DFT results

| compound | symmetry | system | theory | result |
|---|---|---|---|---|
| ordered Mg₀.₂₅Cd₀.₂₅Zn₀.₅Se | P3m1 | - | PBEsol | volume 24.8 Å³ per atom |
| AuCu | P6̄m2 | neutral hydrogen interstitial defect (Hᵢ), calculated in a cell of 36 atoms | r2SCAN | density of states within about 0.4 eV of the Fermi level 0.269 states/eV per atom |